Relaxed structures from a DFT study of Ca on Hf's site next to Nb on Hf's site in HfO2 (P21/c)

They can include metastable forms and reference structures, such as a clean host or a free molecule. Learned potentials proposed many of the starting structures, and made any amorphous part.

A periodic cell (CaHf46NbO96, charge -1), relaxed in HSE06:
144
Lattice="-4.2463 10.3485 -5.2284 4.2463 10.3485 5.2284 11.134 -5.1742 -5.2284" pbc="T T T"
Hf 7.788 7.543 -8.901
O 6.125 6.503 -8.045
O 6.598 3.821 -7.841
O 6.679 9.123 -7.728
O 8.539 7.017 -7.071
O 8.521 1.732 -7.029
O 3.392 6.893 -7.036
Hf 5.106 2.81 -6.766
Hf -0.013 7.977 -6.753
Hf 5.149 7.939 -6.747
Hf 7.34 0.209 -6.323
Ca 7.338 5.333 -6.34
Hf 2.212 5.391 -6.317
Hf 2.229 10.559 -6.312
Hf 7.346 10.57 -6.315
O 9.055 -0.881 -6.022
O 3.916 4.31 -6.035
O -1.195 9.464 -6.017
O 3.937 9.463 -6.022
O 9.087 9.53 -6.046
O 9.236 4.294 -5.893
O 10.903 -3.85 -5.374
O 5.761 1.284 -5.355
O 10.906 1.338 -5.339
O 0.634 6.51 -5.346
O 10.889 6.492 -5.327
O 0.65 11.681 -5.347
O 5.76 11.685 -5.346
O 10.896 11.694 -5.332
O 5.715 6.572 -5.226
O 6.149 3.749 -5.075
O 1.121 9.019 -5.106
O 6.276 9.044 -5.113
O 8.09 0.898 -4.441
O 2.935 6.036 -4.421
O -2.166 11.226 -4.435
O 2.963 11.225 -4.434
O 8.082 11.23 -4.423
Hf 4.687 4.968 -4.153
O 8.235 6.028 -4.247
Hf 4.676 10.123 -4.152
Hf 9.796 -0.218 -4.132
Nb 9.728 4.928 -4.141
Hf -0.459 10.134 -4.135
Hf 9.799 10.129 -4.144
Hf 9.798 15.315 -4.136
Hf 6.858 2.35 -3.72
Hf 12.041 2.379 -3.699
Hf 1.778 7.541 -3.701
Hf 6.878 7.547 -3.691
Hf 12.019 7.536 -3.711
Hf 1.77 12.721 -3.699
Hf 6.891 12.721 -3.699
Hf 12.005 12.741 -3.693
O -1.611 13.836 -3.451
O 8.59 -1.677 -3.399
O 3.487 3.466 -3.406
O 8.627 3.495 -3.439
O 3.493 8.633 -3.409
O 8.615 8.63 -3.426
O -1.653 8.665 -3.374
O 3.493 13.804 -3.423
O 8.539 13.851 -3.408
O 10.461 6.387 -2.764
O 5.327 1.254 -2.738
O 10.45 1.277 -2.731
O 0.209 6.421 -2.729
O 5.322 6.415 -2.684
O 0.206 11.602 -2.728
O 5.319 11.59 -2.728
O 10.458 11.564 -2.724
O 5.328 16.78 -2.737
O 5.797 -1.251 -2.495
O 0.68 3.913 -2.495
O 5.816 3.915 -2.49
O 10.882 3.94 -2.53
O 0.682 9.086 -2.488
O 5.814 9.075 -2.511
O 10.931 9.064 -2.496
O 0.701 14.28 -2.508
O 5.788 14.267 -2.501
O 2.527 1.709 -1.82
O 7.648 1.717 -1.828
O 12.759 1.744 -1.804
O 2.512 6.891 -1.807
O 7.619 6.91 -1.786
O 12.765 6.883 -1.823
O 2.515 12.058 -1.819
O 7.635 12.052 -1.819
O 2.517 17.233 -1.814
Hf -0.892 2.8 -1.526
Hf 4.234 2.81 -1.528
Hf 9.363 2.795 -1.517
Hf -0.865 7.959 -1.518
Hf 4.231 7.972 -1.522
Hf 9.35 7.971 -1.534
Hf 4.227 13.147 -1.53
Hf -0.913 13.151 -1.545
Hf 1.333 0.22 -1.09
Hf 1.338 5.38 -1.08
Hf 6.453 5.389 -1.078
Hf 11.584 5.393 -1.094
Hf 1.324 10.562 -1.07
Hf 6.46 10.561 -1.092
Hf 1.328 15.739 -1.076
O 3.062 4.313 -0.808
O 8.175 4.299 -0.811
O 13.291 4.298 -0.801
O 3.057 9.478 -0.8
O 8.176 9.465 -0.804
O 3.047 14.645 -0.8
O 4.889 6.516 -0.096
O 10.002 6.499 -0.135
O 4.897 11.68 -0.122
O 5.368 3.846 0.114
O 10.482 3.839 0.099
O 0.233 3.853 0.116
O 5.371 9.018 0.107
O 10.489 9.005 0.114
O 0.244 14.195 0.123
O 5.359 14.189 0.114
O 0.248 19.376 0.081
O 0.314 9.039 0.171
O 7.199 6.041 0.811
O 2.084 6.06 0.8
O 12.31 6.059 0.783
O 2.103 11.247 0.788
O 7.206 11.221 0.792
O 2.082 16.402 0.804
Hf 3.807 4.969 1.092
Hf 8.919 4.96 1.082
Hf 3.802 10.139 1.08
Hf 8.92 10.124 1.079
Hf 3.785 15.304 1.086
Hf 6.019 7.548 1.534
Hf 11.157 7.55 1.532
Hf 6.029 12.725 1.525
O 2.623 8.649 1.823
O 7.734 8.633 1.814
O 2.606 13.814 1.819
O 4.444 6.44 2.514
O 4.456 11.609 2.488
O 4.937 9.098 2.717
Hf 3.36 7.989 3.705

A periodic cell (CaHf46NbO96, charge -2, net moment 1 μB), relaxed in HSE06:
144
Lattice="-4.2463 10.3485 -5.2284 4.2463 10.3485 5.2284 11.134 -5.1742 -5.2284" pbc="T T T"
Hf 7.789 7.54 -8.901
O 6.127 6.502 -8.048
O 6.601 3.823 -7.837
O 6.681 9.119 -7.733
O 8.542 7.017 -7.079
O 8.518 1.737 -7.024
O 3.382 6.892 -7.037
Hf 5.107 2.809 -6.763
Hf -0.012 7.976 -6.756
Hf 5.147 7.936 -6.747
Hf 7.341 0.213 -6.323
Ca 7.344 5.337 -6.312
Hf 2.209 5.389 -6.314
Hf 2.228 10.555 -6.31
Hf 7.343 10.569 -6.317
O 9.057 -0.884 -6.026
O 3.906 4.303 -6.036
O 9.276 4.321 -5.95
O -1.191 9.471 -6.025
O 3.938 9.461 -6.024
O 9.086 9.526 -6.041
O 10.905 -3.852 -5.376
O 5.762 1.281 -5.359
O 10.896 1.322 -5.339
O 0.628 6.508 -5.346
O 10.914 6.517 -5.339
O 0.65 11.678 -5.345
O 5.762 11.681 -5.348
O 10.899 11.7 -5.334
O 5.659 6.571 -5.245
O 6.137 3.742 -5.075
O 1.121 9.012 -5.117
O 6.281 9.036 -5.121
O 8.083 0.88 -4.434
O 2.923 6.022 -4.416
O -2.165 11.22 -4.434
O 2.959 11.211 -4.423
O 8.087 11.243 -4.431
O 8.142 6.056 -4.253
Nb 9.78 4.931 -4.17
Hf 4.691 4.97 -4.154
Hf 4.687 10.116 -4.151
Hf 9.797 -0.221 -4.133
Hf -0.455 10.13 -4.138
Hf 9.798 10.13 -4.138
Hf 9.799 15.315 -4.134
Hf 6.886 2.367 -3.707
Hf 12.031 2.383 -3.705
Hf 1.779 7.539 -3.703
Hf 6.91 7.505 -3.708
Hf 12.009 7.526 -3.705
Hf 1.773 12.715 -3.699
Hf 6.89 12.722 -3.706
Hf 12.007 12.744 -3.69
O -1.609 13.836 -3.455
O 8.59 -1.685 -3.405
O 3.484 3.465 -3.405
O 8.608 3.463 -3.403
O -1.641 8.646 -3.396
O 3.496 8.622 -3.42
O 8.611 8.665 -3.401
O 3.493 13.799 -3.424
O 8.539 13.855 -3.407
O 5.327 1.256 -2.733
O 10.453 1.268 -2.731
O 0.215 6.414 -2.731
O 5.32 6.415 -2.684
O 10.45 6.433 -2.717
O 0.207 11.6 -2.732
O 5.318 11.602 -2.734
O 10.456 11.571 -2.725
O 5.32 16.781 -2.731
O 5.799 -1.251 -2.499
O 0.68 3.911 -2.496
O 5.807 3.916 -2.483
O 10.912 3.93 -2.52
O 0.692 9.089 -2.516
O 5.798 9.097 -2.503
O 10.944 9.077 -2.495
O 0.701 14.279 -2.505
O 5.786 14.271 -2.501
O 2.524 1.713 -1.815
O 7.641 1.71 -1.804
O 12.768 1.733 -1.81
O 2.512 6.897 -1.806
O 7.607 6.932 -1.755
O 12.781 6.87 -1.826
O 2.516 12.062 -1.817
O 7.634 12.053 -1.823
O 2.513 17.239 -1.806
Hf -0.891 2.798 -1.528
Hf 4.238 2.809 -1.53
Hf 9.354 2.807 -1.536
Hf -0.856 7.967 -1.516
Hf 4.241 7.976 -1.53
Hf 9.355 7.97 -1.534
Hf 4.227 13.144 -1.532
Hf -0.912 13.152 -1.543
Hf 1.333 0.219 -1.091
Hf 1.338 5.382 -1.08
Hf 6.456 5.395 -1.082
Hf 11.575 5.394 -1.098
Hf 1.323 10.554 -1.072
Hf 6.462 10.559 -1.095
Hf 1.325 15.738 -1.073
O 3.064 4.315 -0.811
O 8.172 4.307 -0.8
O 13.293 4.297 -0.801
O 3.078 9.493 -0.815
O 8.178 9.479 -0.795
O 3.049 14.649 -0.804
O 4.889 6.517 -0.098
O 9.998 6.498 -0.115
O 4.9 11.68 -0.124
O 0.237 3.847 0.113
O 5.366 3.842 0.116
O 10.481 3.842 0.101
O 0.379 8.993 0.105
O 5.377 9.016 0.113
O 10.491 9.002 0.112
O 0.244 14.203 0.129
O 5.355 14.186 0.114
O 0.25 19.379 0.084
O 7.19 6.033 0.824
O 2.083 6.059 0.797
O 12.311 6.059 0.782
O 2.104 11.238 0.79
O 7.205 11.222 0.799
O 2.077 16.394 0.81
Hf 3.807 4.97 1.089
Hf 8.917 4.96 1.085
Hf 3.801 10.137 1.076
Hf 8.926 10.133 1.078
Hf 3.783 15.301 1.087
Hf 6.02 7.548 1.534
Hf 11.154 7.547 1.531
Hf 6.03 12.725 1.526
O 2.629 8.641 1.817
O 7.738 8.631 1.812
O 2.608 13.806 1.814
O 4.446 6.437 2.512
O 4.46 11.605 2.486
O 4.938 9.097 2.719
Hf 3.355 7.989 3.703

A periodic cell (CaHf46NbO96, charge -3, net moment 2 μB), relaxed in HSE06:
144
Lattice="-4.2463 10.3485 -5.2284 4.2463 10.3485 5.2284 11.134 -5.1742 -5.2284" pbc="T T T"
Hf 7.792 7.537 -8.898
O 6.131 6.5 -8.046
O 6.603 3.819 -7.837
O 6.683 9.115 -7.732
O 8.527 1.689 -7.057
O 8.555 7.009 -7.088
O 3.381 6.888 -7.035
Hf 5.109 2.808 -6.761
Hf -0.011 7.976 -6.756
Hf 5.149 7.934 -6.745
Hf 7.342 0.21 -6.325
Ca 7.359 5.331 -6.294
Hf 2.208 5.389 -6.309
Hf 2.226 10.553 -6.309
Hf 7.339 10.577 -6.32
O 9.054 -0.902 -6.018
O 9.218 4.23 -5.974
O 3.9 4.299 -6.033
O -1.185 9.477 -6.033
O 3.936 9.455 -6.022
O 9.08 9.52 -6.034
O 10.912 -3.852 -5.372
O 5.761 1.276 -5.368
O 5.762 11.685 -5.351
O 10.886 1.313 -5.336
O 0.627 6.508 -5.346
O 10.942 6.555 -5.349
O 0.649 11.677 -5.343
O 10.901 11.705 -5.336
O 5.64 6.569 -5.249
O 6.127 3.738 -5.072
O 1.12 9.008 -5.121
O 6.282 9.037 -5.124
O 8.074 0.854 -4.433
O 2.92 6.018 -4.413
O -2.162 11.218 -4.434
O 2.955 11.204 -4.417
O 8.088 11.254 -4.437
O 8.132 6.092 -4.269
Hf 4.693 4.97 -4.153
Nb 9.848 4.956 -4.169
Hf 4.691 10.117 -4.153
Hf 9.798 -0.224 -4.133
Hf -0.454 10.125 -4.136
Hf 9.797 10.132 -4.134
Hf 9.803 15.312 -4.132
Hf 6.911 2.374 -3.7
Hf 12.015 2.398 -3.708
Hf 1.776 7.538 -3.7
Hf 6.922 7.497 -3.712
Hf 12.01 7.522 -3.696
Hf 1.772 12.713 -3.698
Hf 6.885 12.727 -3.712
Hf 12.008 12.737 -3.692
O -1.611 13.842 -3.457
O 8.591 -1.691 -3.4
O 8.593 3.411 -3.389
O 3.483 3.465 -3.403
O -1.635 8.63 -3.419
O 3.499 8.618 -3.425
O 8.61 8.681 -3.385
O 3.491 13.798 -3.423
O 8.535 13.862 -3.404
O 5.322 1.253 -2.727
O 10.455 1.26 -2.731
O 0.231 6.398 -2.737
O 5.32 6.416 -2.684
O 10.477 6.49 -2.65
O 0.207 11.6 -2.737
O 5.317 11.61 -2.739
O 10.442 11.579 -2.729
O 5.318 16.781 -2.721
O 5.802 -1.254 -2.5
O 0.685 3.904 -2.492
O 5.802 3.92 -2.478
O 10.976 3.903 -2.488
O 0.692 9.092 -2.531
O 5.791 9.112 -2.499
O 10.95 9.091 -2.494
O 0.7 14.278 -2.504
O 5.783 14.273 -2.496
O 2.524 1.716 -1.811
O 7.636 1.697 -1.787
O 12.784 1.718 -1.819
O 12.816 6.847 -1.832
O 2.515 6.902 -1.804
O 2.519 12.064 -1.821
O 7.631 12.057 -1.825
O 2.513 17.243 -1.804
O 7.603 6.942 -1.741
Hf 9.344 2.83 -1.562
Hf -0.885 2.796 -1.526
Hf 4.242 2.808 -1.53
Hf -0.872 7.978 -1.509
Hf 4.245 7.981 -1.534
Hf 9.361 7.966 -1.526
Hf 4.225 13.142 -1.532
Hf -0.909 13.158 -1.54
Hf 1.336 0.217 -1.091
Hf 1.336 5.389 -1.079
Hf 6.457 5.399 -1.083
Hf 11.572 5.396 -1.095
Hf 1.318 10.553 -1.073
Hf 6.465 10.561 -1.095
Hf 1.325 15.738 -1.073
O 3.064 4.319 -0.814
O 8.162 4.309 -0.788
O 13.298 4.293 -0.792
O 3.094 9.506 -0.825
O 8.177 9.489 -0.79
O 3.05 14.649 -0.808
O 4.888 6.52 -0.098
O 9.99 6.495 -0.09
O 4.905 11.684 -0.124
O 0.242 3.846 0.115
O 5.363 3.843 0.118
O 10.475 3.852 0.11
O 0.43 8.981 0.07
O 5.383 9.017 0.116
O 10.488 8.992 0.114
O 0.247 14.222 0.136
O 5.353 14.187 0.118
O 0.256 19.382 0.085
O 7.185 6.032 0.831
O 2.083 6.064 0.793
O 12.319 6.064 0.782
O 2.116 11.243 0.785
O 7.206 11.224 0.805
O 2.082 16.394 0.798
Hf 3.801 4.974 1.086
Hf 8.916 4.962 1.09
Hf 3.801 10.137 1.073
Hf 8.931 10.138 1.077
Hf 3.784 15.301 1.09
Hf 11.153 7.544 1.536
Hf 6.02 7.55 1.534
Hf 6.032 12.727 1.529
O 2.638 8.64 1.813
O 7.741 8.631 1.811
O 2.61 13.811 1.82
O 4.45 6.435 2.511
O 4.467 11.6 2.485
O 4.943 9.095 2.721
Hf 3.351 7.99 3.7

A periodic cell (CaHf46NbO96, charge -1), relaxed in DD-r2SCAN (22% exact exchange):
144
Lattice="-4.2408 10.328 -5.2028 4.2408 10.328 5.2028 11.0645 -5.164 -5.2028" pbc="T T T"
Hf 7.721 7.532 -8.857
O 6.065 6.487 -8
O 6.548 3.816 -7.805
O 6.627 9.108 -7.697
O 8.443 1.75 -6.975
O 3.339 6.9 -6.984
O 8.455 7.031 -7.01
Hf 5.063 2.801 -6.732
Hf 5.103 7.921 -6.714
Hf -0.032 7.958 -6.72
Hf 7.283 0.206 -6.293
Ca 7.279 5.322 -6.31
Hf 2.18 5.377 -6.286
Hf 2.196 10.535 -6.281
Hf 7.29 10.546 -6.285
O 9.008 -0.857 -6.011
O 3.893 4.322 -6.024
O -1.193 9.467 -6.005
O 3.912 9.464 -6.009
O 9.042 9.537 -6.037
O 9.189 4.311 -5.885
O 10.827 -3.84 -5.341
O 5.71 1.284 -5.323
O 10.829 1.336 -5.307
O 0.608 6.499 -5.314
O 10.811 6.479 -5.292
O 0.622 11.659 -5.314
O 5.709 11.664 -5.314
O 10.82 11.673 -5.301
O 5.662 6.562 -5.199
O 6.109 3.74 -5.054
O 1.106 8.998 -5.086
O 6.234 9.024 -5.094
O 8.023 0.876 -4.402
O 2.892 6.004 -4.381
O -2.185 11.182 -4.391
O 2.919 11.183 -4.393
O 8.013 11.186 -4.383
O 8.158 5.994 -4.208
Hf 9.737 -0.213 -4.112
Nb 9.671 4.924 -4.122
Hf 4.653 4.96 -4.132
Hf -0.467 10.117 -4.114
Hf 4.64 10.107 -4.13
Hf 9.74 10.114 -4.124
Hf 9.739 15.288 -4.114
Hf 6.812 2.35 -3.701
Hf 11.969 2.376 -3.679
Hf 1.756 7.529 -3.683
Hf 6.832 7.536 -3.675
Hf 11.948 7.526 -3.692
Hf 1.748 12.7 -3.68
Hf 6.843 12.699 -3.681
Hf 11.935 12.719 -3.675
O -1.596 13.78 -3.454
O 8.549 -1.692 -3.401
O 3.473 3.439 -3.406
O 8.589 3.465 -3.441
O -1.64 8.625 -3.376
O 3.478 8.595 -3.409
O 8.577 8.592 -3.429
O 3.479 13.756 -3.424
O 8.502 13.801 -3.412
O 5.285 1.25 -2.718
O 10.384 1.273 -2.712
O 0.193 6.406 -2.709
O 5.282 6.401 -2.667
O 10.393 6.375 -2.744
O 10.391 11.542 -2.705
O 0.189 11.576 -2.707
O 5.276 11.566 -2.709
O 5.285 16.745 -2.718
O 5.766 -1.246 -2.488
O 0.675 3.907 -2.488
O 5.786 3.91 -2.482
O 10.828 3.935 -2.523
O 0.678 9.071 -2.481
O 5.782 9.061 -2.504
O 10.876 9.051 -2.49
O 5.758 14.241 -2.494
O 0.695 14.254 -2.5
O 2.493 1.727 -1.791
O 7.591 1.733 -1.8
O 12.674 1.764 -1.775
O 2.479 6.898 -1.778
O 7.562 6.918 -1.759
O 12.681 6.891 -1.795
O 7.576 12.049 -1.792
O 2.481 12.055 -1.79
O 2.484 17.219 -1.786
Hf -0.892 2.791 -1.517
Hf 4.21 2.802 -1.519
Hf 9.312 2.787 -1.509
Hf -0.867 7.942 -1.508
Hf 4.206 7.953 -1.514
Hf 9.301 7.952 -1.527
Hf -0.913 13.121 -1.535
Hf 4.203 13.118 -1.521
Hf 1.321 0.216 -1.084
Hf 1.325 5.366 -1.074
Hf 6.417 5.376 -1.074
Hf 11.522 5.379 -1.087
Hf 1.312 10.537 -1.066
Hf 6.422 10.537 -1.087
Hf 1.316 15.704 -1.071
O 3.058 4.326 -0.821
O 8.146 4.312 -0.825
O 13.238 4.312 -0.816
O 3.053 9.48 -0.814
O 8.147 9.467 -0.818
O 3.043 14.637 -0.814
O 4.857 6.504 -0.091
O 9.945 6.489 -0.128
O 4.865 11.659 -0.115
O 0.238 3.841 0.112
O 5.347 3.836 0.109
O 10.437 3.83 0.094
O 5.35 8.998 0.102
O 10.444 8.987 0.107
O 0.247 14.163 0.117
O 5.339 14.159 0.108
O 0.252 19.335 0.077
O 0.318 9.013 0.163
O 2.06 6.024 0.818
O 7.15 6.008 0.825
O 12.237 6.026 0.798
O 2.078 11.203 0.804
O 7.157 11.178 0.808
O 2.058 16.348 0.82
Hf 3.791 4.961 1.088
Hf 8.879 4.954 1.078
Hf 3.787 10.122 1.076
Hf 8.88 10.108 1.075
Hf 3.772 15.278 1.082
Hf 5.991 7.536 1.525
Hf 11.103 7.539 1.524
Hf 6.001 12.703 1.518
O 2.629 8.609 1.795
O 7.715 8.595 1.787
O 2.613 13.765 1.791
O 4.422 6.425 2.506
O 4.434 11.584 2.482
O 4.926 9.083 2.699
Hf 3.355 7.97 3.688

A periodic cell (CaHf46NbO96, charge -2, net moment 1 μB), relaxed in DD-r2SCAN (22% exact exchange):
144
Lattice="-4.2408 10.328 -5.2028 4.2408 10.328 5.2028 11.0645 -5.164 -5.2028" pbc="T T T"
Hf 7.722 7.529 -8.856
O 6.067 6.486 -8.001
O 6.551 3.818 -7.801
O 6.629 9.105 -7.701
O 8.442 1.755 -6.97
O 3.329 6.9 -6.985
O 8.459 7.032 -7.019
Hf 5.064 2.801 -6.729
Hf 5.101 7.92 -6.714
Hf -0.032 7.958 -6.722
Hf 7.284 0.21 -6.291
Ca 7.285 5.327 -6.282
Hf 2.178 5.376 -6.283
Hf 2.195 10.531 -6.279
Hf 7.286 10.545 -6.286
O 9.009 -0.86 -6.015
O 3.883 4.315 -6.024
O -1.189 9.474 -6.014
O 3.912 9.462 -6.011
O 9.04 9.533 -6.032
O 9.229 4.338 -5.943
O 10.829 -3.841 -5.342
O 5.711 1.282 -5.327
O 10.819 1.321 -5.307
O 0.602 6.498 -5.313
O 10.84 6.509 -5.308
O 0.622 11.657 -5.312
O 5.711 11.66 -5.316
O 10.824 11.68 -5.301
O 5.607 6.562 -5.217
O 6.097 3.734 -5.054
O 1.106 8.992 -5.097
O 6.239 9.017 -5.101
O 8.015 0.858 -4.393
O 2.882 5.991 -4.376
O -2.184 11.176 -4.391
O 2.915 11.169 -4.383
O 8.018 11.199 -4.39
Nb 9.719 4.926 -4.151
O 8.064 6.022 -4.211
Hf 9.738 -0.216 -4.113
Hf 4.656 4.963 -4.132
Hf -0.464 10.114 -4.116
Hf 4.651 10.1 -4.129
Hf 9.739 10.115 -4.118
Hf 9.739 15.288 -4.113
Hf 6.838 2.366 -3.688
Hf 11.96 2.381 -3.685
Hf 1.757 7.528 -3.684
Hf 6.859 7.496 -3.69
Hf 11.939 7.517 -3.687
Hf 1.75 12.694 -3.68
Hf 6.841 12.7 -3.687
Hf 11.937 12.722 -3.672
O -1.594 13.781 -3.459
O 8.549 -1.7 -3.407
O 3.469 3.438 -3.405
O 8.567 3.433 -3.403
O -1.628 8.608 -3.398
O 3.482 8.586 -3.42
O 8.572 8.626 -3.404
O 3.479 13.752 -3.425
O 8.502 13.805 -3.41
O 5.284 1.252 -2.713
O 10.387 1.264 -2.712
O 0.199 6.401 -2.711
O 5.278 6.401 -2.667
O 10.385 6.418 -2.699
O 10.389 11.548 -2.706
O 0.19 11.576 -2.712
O 5.276 11.577 -2.714
O 5.278 16.746 -2.712
O 5.768 -1.246 -2.492
O 0.675 3.907 -2.488
O 5.775 3.911 -2.475
O 10.858 3.923 -2.511
O 0.687 9.074 -2.508
O 5.767 9.082 -2.495
O 10.887 9.063 -2.488
O 5.756 14.245 -2.493
O 0.695 14.254 -2.497
O 2.489 1.732 -1.786
O 7.582 1.727 -1.775
O 12.684 1.753 -1.78
O 2.478 6.904 -1.778
O 12.697 6.879 -1.797
O 2.483 12.06 -1.789
O 7.574 12.051 -1.794
O 2.48 17.226 -1.778
O 7.548 6.941 -1.727
Hf -0.89 2.789 -1.519
Hf 4.213 2.801 -1.521
Hf 9.304 2.798 -1.527
Hf -0.857 7.949 -1.508
Hf 4.216 7.957 -1.521
Hf 9.304 7.952 -1.526
Hf -0.911 13.123 -1.533
Hf 4.203 13.116 -1.522
Hf 1.321 0.216 -1.085
Hf 1.326 5.369 -1.075
Hf 6.419 5.382 -1.078
Hf 11.513 5.38 -1.092
Hf 1.311 10.531 -1.068
Hf 6.424 10.536 -1.089
Hf 1.313 15.705 -1.068
O 3.06 4.329 -0.825
O 8.143 4.32 -0.814
O 13.24 4.311 -0.815
O 3.073 9.495 -0.828
O 8.148 9.481 -0.81
O 3.045 14.642 -0.818
O 4.857 6.506 -0.092
O 9.941 6.488 -0.109
O 4.868 11.66 -0.116
O 0.241 3.837 0.109
O 5.346 3.833 0.111
O 10.434 3.833 0.097
O 0.383 8.968 0.1
O 5.355 8.996 0.108
O 10.445 8.983 0.106
O 0.248 14.174 0.123
O 5.334 14.157 0.109
O 0.254 19.338 0.08
O 2.059 6.024 0.815
O 7.142 6.001 0.838
O 12.238 6.027 0.798
O 2.08 11.195 0.806
O 7.156 11.179 0.816
O 2.054 16.341 0.826
Hf 3.791 4.962 1.086
Hf 8.877 4.954 1.081
Hf 3.786 10.12 1.072
Hf 8.885 10.116 1.074
Hf 3.769 15.275 1.083
Hf 5.992 7.536 1.526
Hf 11.1 7.536 1.523
Hf 6.002 12.704 1.519
O 2.636 8.602 1.79
O 7.718 8.593 1.785
O 2.614 13.759 1.788
O 4.424 6.422 2.506
O 4.437 11.581 2.48
O 4.927 9.082 2.702
Hf 3.35 7.97 3.687

A periodic cell (CaHf46NbO96, charge -3, net moment 2 μB), relaxed in DD-r2SCAN (22% exact exchange):
144
Lattice="-4.2408 10.328 -5.2028 4.2408 10.328 5.2028 11.0645 -5.164 -5.2028" pbc="T T T"
Hf 7.725 7.525 -8.854
O 6.071 6.484 -8
O 6.553 3.814 -7.801
O 6.632 9.099 -7.701
O 8.451 1.704 -7.006
O 3.327 6.896 -6.983
O 8.472 7.023 -7.03
Hf 5.066 2.799 -6.727
Hf 5.102 7.918 -6.712
Hf -0.031 7.957 -6.723
Hf 7.285 0.207 -6.293
Ca 7.297 5.323 -6.265
Hf 2.177 5.375 -6.278
Hf 2.191 10.529 -6.279
Hf 7.282 10.552 -6.289
O 9.006 -0.879 -6.006
O 9.167 4.246 -5.975
O 3.876 4.311 -6.021
O -1.182 9.482 -6.024
O 3.91 9.457 -6.009
O 9.034 9.525 -6.024
O 10.836 -3.842 -5.339
O 5.71 1.276 -5.335
O 10.81 1.313 -5.304
O 0.601 6.498 -5.314
O 10.871 6.549 -5.32
O 0.622 11.656 -5.311
O 5.709 11.663 -5.32
O 10.825 11.685 -5.304
O 5.585 6.561 -5.22
O 6.086 3.729 -5.051
O 1.105 8.987 -5.101
O 6.239 9.018 -5.104
O 8.005 0.832 -4.392
O 2.878 5.987 -4.373
O -2.181 11.173 -4.391
O 2.91 11.161 -4.377
O 8.019 11.211 -4.397
Nb 9.784 4.948 -4.151
O 8.049 6.059 -4.229
Hf 9.738 -0.219 -4.112
Hf 4.658 4.963 -4.132
Hf -0.463 10.108 -4.115
Hf 4.654 10.102 -4.132
Hf 9.737 10.116 -4.114
Hf 9.744 15.284 -4.11
Hf 6.861 2.372 -3.682
Hf 11.945 2.393 -3.689
Hf 1.754 7.527 -3.682
Hf 6.868 7.488 -3.693
Hf 11.94 7.515 -3.679
Hf 1.749 12.691 -3.681
Hf 6.837 12.705 -3.693
Hf 11.938 12.715 -3.675
O -1.596 13.787 -3.462
O 8.549 -1.706 -3.402
O 3.468 3.438 -3.404
O 8.552 3.379 -3.388
O -1.62 8.588 -3.426
O 3.484 8.582 -3.425
O 8.569 8.644 -3.387
O 3.477 13.749 -3.424
O 8.497 13.812 -3.406
O 5.278 1.248 -2.708
O 10.389 1.255 -2.711
O 0.214 6.384 -2.719
O 5.277 6.402 -2.666
O 0.19 11.576 -2.718
O 5.275 11.585 -2.719
O 10.375 11.555 -2.71
O 5.276 16.745 -2.703
O 10.414 6.476 -2.636
O 5.77 -1.249 -2.493
O 0.68 3.9 -2.485
O 5.77 3.914 -2.471
O 10.918 3.896 -2.478
O 0.687 9.077 -2.523
O 5.759 9.097 -2.491
O 10.893 9.077 -2.487
O 5.752 14.247 -2.489
O 0.695 14.252 -2.496
O 2.489 1.736 -1.781
O 7.575 1.715 -1.758
O 12.701 1.735 -1.79
O 2.481 6.909 -1.777
O 12.733 6.856 -1.803
O 2.486 12.06 -1.794
O 7.571 12.054 -1.796
O 2.48 17.231 -1.777
O 7.544 6.95 -1.712
Hf 9.294 2.82 -1.552
Hf -0.884 2.788 -1.517
Hf 4.216 2.8 -1.521
Hf 9.309 7.947 -1.519
Hf -0.872 7.959 -1.503
Hf 4.218 7.963 -1.524
Hf -0.908 13.129 -1.53
Hf 4.201 13.114 -1.523
Hf 1.323 0.214 -1.085
Hf 1.324 5.375 -1.074
Hf 6.42 5.385 -1.079
Hf 11.51 5.383 -1.091
Hf 1.306 10.529 -1.068
Hf 6.427 10.538 -1.09
Hf 1.313 15.704 -1.068
O 3.061 4.332 -0.829
O 8.133 4.321 -0.801
O 13.244 4.305 -0.806
O 3.087 9.508 -0.838
O 8.147 9.492 -0.805
O 3.047 14.642 -0.823
O 4.856 6.509 -0.093
O 9.934 6.484 -0.085
O 4.872 11.663 -0.117
O 0.246 3.836 0.111
O 5.343 3.833 0.113
O 10.428 3.842 0.106
O 0.431 8.956 0.066
O 5.36 8.997 0.111
O 10.441 8.973 0.107
O 0.251 14.194 0.13
O 5.332 14.157 0.112
O 0.26 19.34 0.08
O 2.06 6.029 0.809
O 7.135 5.998 0.846
O 12.245 6.032 0.797
O 2.092 11.2 0.801
O 7.156 11.18 0.822
O 2.059 16.34 0.811
Hf 3.787 4.966 1.082
Hf 8.874 4.954 1.086
Hf 3.786 10.12 1.069
Hf 8.889 10.12 1.073
Hf 3.77 15.275 1.085
Hf 5.992 7.538 1.526
Hf 11.099 7.532 1.527
Hf 6.003 12.705 1.521
O 2.643 8.601 1.786
O 7.722 8.591 1.783
O 2.617 13.765 1.793
O 4.428 6.42 2.504
O 4.444 11.576 2.479
O 4.931 9.08 2.703
Hf 3.347 7.971 3.683
